{"formula": "pristine rhodium (111) substrate", "case": "Cl atom (bonded to 3 Rh of the surface) of reacted SiHCl3 (split into Cl2Si (on Rh), H (on Rh) and Cl (on Rh)), surface concentration Γ = 1.01 nm⁻²", "xc": "RPBE ΔSCF on r²SCAN+rVV10 geometries", "remark": "its lab check passed, but had no case like this; other products may be lower", "E_B(Cl 2p3/2) (E_F = 0, calibrated to one experimental line) [eV]": 198.68}
{"formula": "monoclinic ZrO2", "sg": "#14", "case": "Cl_O-Sc_Zr complex, charge -1, spin 1/2, on the O site with 3 Zr at a mean 2.09 Å, about C1 symmetry, nucleus: Zr with 7 O at 2.05 to 2.30 Å, 3.29 Å from the atom with the most spin", "xc": "HSE06", "remark": "not checked against measurements", "e²qQ/h (⁹¹Zr) [MHz]": -21.3, "asymmetry parameter of the electric-field-gradient (EFG) tensor": 0.39}